Simulation summary

When Ca2LaO6Ta in R-3, rhombohedral is calculated with MS0, the theoretical smallest valence-to-conduction band gap at the same k-point is 4.470 eV. We ran r2SCAN+rVV10 on Cr2Mo3TiV6 in Immm, orthorhombic and found that its DOS near E_F (about ±0.4 eV) is 1.106 states/eV per atom and its energy relative to the composition-weighted average of V2MoCr and V2MoTi in their Fm-3m forms is 4.424 meV atom⁻¹. We ran SCAN+rVV10 on TiNbAu in P4/nmm and found that its DOS near E_F (about ±0.2 eV) is 0.833 states/eV per atom. We ran hybrid DFT (HSE06) on TiP-type zirconium monoarsenide (+5.4% shear, axes [11-20] and [0001]) and found that its DOS near E_F (about ±0.2 eV) is 0.257 states/eV per atom. We ran hybrid DFT (HSE06) on MgP4WZn2 in I-42m, tetragonal (remark: doubtful: it includes the strain energy of another functional's geometry) and found that its ΔH_f is -0.1 eV atom⁻¹. When Ni2Sc2Si in Immm, orthorhombic is calculated with optB88-vdW (remark: doubtful: it includes the strain energy of another functional's geometry), the ΔH_f is -0.7 eV atom⁻¹. We ran PBE0 on AlAs3In3Sb in Cm, monoclinic and found that its theoretical smallest valence-to-conduction band gap at the same k-point is 1.066 eV. We ran AM05 on Pb3SrNb2O9 in P-3m1 (remark: doubtful) and found that its hole effective mass (harmonic mean over directions) is 2.654 m0. When Pt3S6Se2Sn in P3m1, trigonal is calculated with HSE06+D3(BJ), the theoretical smallest valence-to-conduction band gap at the same k-point is 1.302 eV and the hole effective mass (harmonic mean over directions) is 0.898 m0. We ran PET-OMAD-S (machine-learned potential) on AsCdGePPb in P1, triclinic and found that its max. Γ phonon freq. (computed cell) is 310.1 1/cm. When NbTa2W3 in P-3m1, trigonal is calculated with hybrid DFT (HSE06) (remark: doubtful: it includes the strain energy of another functional's geometry), the ΔH_f is -0.1 eV atom⁻¹. When AlGaInSc in Pmmm, orthorhombic is calculated with hybrid DFT (HSE06) (remark: doubtful), the mean Fermi velocity ⟨v_F⟩ is 6.233 10⁵ m/s. We ran SOGGA on CoMn in Pmma, orthorhombic (under 2 GPa) and found that its average volume per atom is 10 Å³/atom. We ran DFT (r2SCAN) on Ag3Bi6Ni2Pt in R-3, rhombohedral and found that its DOS near E_F (about ±0.4 eV) is 0.373 states/eV per atom. When Ba2F6Pb in Immm, orthorhombic (+0.8% isotropic strain within the (010) plane) is calculated with DFT (PBEsol), the elastic strain energy is 0.750 meV atom⁻¹ and the average in-plane normal stress (+ tensile, − compressive) is 0.809 GPa. When CuSnZr in P63mc, hexagonal (+1.5% isotropic strain within the (0001) plane) is calculated with DFT (r2SCAN), the out-of-plane strain normal to (0001) is -1.248 %. When Be5HgS3Se3 in P3m1, trigonal is calculated with DFT (r2SCAN), the average volume per atom is 17 Å³/atom. When MgLaZnIn2 in I4mm is calculated with DFT (PBEsol), the K_0 is 56 GPa. We ran DFT (r2SCAN) on anti-ThCr2Si2-type BiEr2O2 in I4/mmm, tetragonal and found that its DOS near E_F (about ±0.2 eV) is 2.022 states/eV per atom, its DOS spin polarization near E_F is -94.66 % and its maximum spin magnetic moment on a single atom is 2.748 μ_B. When CsTl2I3 in P-3m1 is calculated with HSE06+BSE, the n(589 nm) with excitonic effects is 2.447. When CsHS in P21/m (+1% biaxial strain in the (010) plane) is calculated with DFT (PBEsol) (remark: without LO-TO splitting), the highest Γ-point phonon frequency is 2568 1/cm. We ran DFT (PBEsol) on AuCuIn2 in Amm2, orthorhombic (remark: doubtful: the k-mesh, or the interpolation on it, may be too coarse) and found that its cell length a is 3.283 Å, its cell parameter along the b axis is 3.144 Å and its cell length c is 14.92 Å. We ran r2SCAN+D3(BJ)-ATM on CaCdMg2O4 in Cmmm, orthorhombic and found that its wavenumber of the lowest-lying optical phonon at the Brillouin zone centre (negative if imaginary) is 91.90 1/cm, its orientationally averaged electronic relative permittivity ε_r,∞ is 3.692 and its static refractive index n(0) averaged over directions is 1.922. We ran DFT (PBEsol) on As3Ga4InP2 in R3m, rhombohedral (under 1 GPa) and found that its wavenumber of the lowest-lying optical phonon at the Brillouin zone centre (negative if imaginary) is 40.56 1/cm. We ran hybrid DFT (HSE06) on PtV5 in Cmmm, orthorhombic and found that its wavenumber of the lowest-lying optical phonon at the Brillouin zone centre (negative if imaginary) is 153.3 1/cm. We ran DFT (PBEsol) on GaIn2PSb2 in I-4m2, tetragonal and found that its wavenumber of the lowest-lying optical phonon at the Brillouin zone centre (negative if imaginary) is 41.33 1/cm. When CaFe2Al3 in P4/mmm (+1.12% shear strain between [110] and [001]) is calculated with DFT (PBEsol) (remark: doubtful: it relaxed to a cell whose proportions differ from the given one's by over 8%), the DOS near E_F (about ±0.2 eV) is 0.905 states/eV per atom, the DOS spin polarization near E_F is -55.74 %, the maximum spin magnetic moment on a single atom is 0.580 μ_B, the elastic strain energy is 0.501 meV atom⁻¹ and the τ_shear is 0.968 GPa. We ran DFT (r2SCAN) on YSc2GaN4 in Cmmm (remark: without LO-TO splitting) and found that its highest Γ-point phonon frequency is 627 1/cm. We ran rVV10 on HfS2Se4Zr2 in P3m1, trigonal (under 6 GPa) (remark: without LO-TO splitting) and found that its highest Γ-point phonon frequency is 325 1/cm. We ran DFT (PBEsol) on Ge6STe5 in C2/m, monoclinic (remark: doubtful: the gap is so narrow that the bands may be inverted) and found that its hole effective mass (harmonic mean over directions) is 0.022 m0. When Cu2MgS2 in R-3m, rhombohedral is calculated with DFT (PBEsol) (remark: without LO-TO splitting), the highest Γ-point phonon frequency is 348 1/cm. When S8SnTi2Zr in P2/m, monoclinic (+0.75% isotropic strain within the (001) plane) is calculated with HSE06+D3(BJ), the theoretical band gap E_g is 0.7 eV.